half-Heusler TaRhSn, +1.5% biaxial strain in the (001) plane; N12; calculated band-gap energy 1.0 eV
Ca2Pd (space group I4/mmm); DFT (LDA); volume 26 Å³ per atom
Nb2Ge (space group P-62m); DFT-HSE06; formation energy -0.5 eV per atom
Cs2Na2ZrS3Se (space group P1); DFT-r2SCAN; a-axis lattice constant 6.832 Å; lattice constant b 6.946 Å; lattice parameter c 7.743 Å; ρ 2.824 g/cc; mean nearest-neighbor separation 2.749 Å
ZrFe4Au (space group F-43m), -1% biaxial strain in the (001) plane; EAM (force field) (remark: without LO-TO splitting); maximum zone-center phonon frequency (no LO-TO splitting) 424 cm-1
La4Sc (space group R-3m); DFT-r2SCAN; volume 34 Å³ per atom
Rb2LaBiS4 (space group P2/m); DFT (LDA); orientationally averaged effective hole mass (harmonic average) 0.676 m_e
CuSn2 (space group Fm-3m); DFT-PBEsol (remark: doubtful); density of states N(E) averaged over approximately E_F ± 0.2 eV 0.498 states/eV per atom; avg. Fermi velocity v_F 10.75 10⁵ m/s